Computed values

polar orthorhombic (Pca21) Hf0.25Zr0.75O2 with Sc on 12.5% of the cation sites and compensating vacancies on 3.12% of the O sites, stress-free, one quasi-random Zr21Hf7Sc4O62 cell, uniform polarization reversal with the polar and spacer layers swapping roles
functional: r²SCAN+rVV10
transition-state volume per cation: 33.68 Å3
calculated bandgap (at the transition state): 4.23 eV

antipolar Pbca-ZrO2 with 12.5% of the host cations replaced by lanthanum and 3.12% of the oxygen sites left vacant to compensate, Zr28La4O62 SQS supercell, one configuration, matched to the polar phase's (001) plane at 0% biaxial strain, own lowest-energy orientation
functional: r²SCAN+rVV10
volume per cation: 35.13 Å3
average biaxial film stress σf (compressive negative): 0.8 GPa

polar orthorhombic (Pca21) ZrO2 with Sc on 6.25% of the cation sites and W on 3.12% of the cation sites, stress-free, single Zr29Sc2WO64 special quasirandom structure, collective polarization reversal through the nonpolar tetragonal intermediate
functional: r²SCAN+rVV10
transition-state volume per cation: 33.91 Å3
calculated bandgap (at the transition state): 3.23 eV

polar orthorhombic (Pca21) ZrO2 with Ba on 3.12% of the cation sites and Ta on 6.25% of the cation sites, fully relaxed, one Zr29Ta2BaO64 SQS, lowest unconstrained polarization switching pathway found for 32 f.u.
functional: r²SCAN+rVV10
transition-state volume per cation: 34.43 Å3
calculated bandgap (at the transition state): 4.28 eV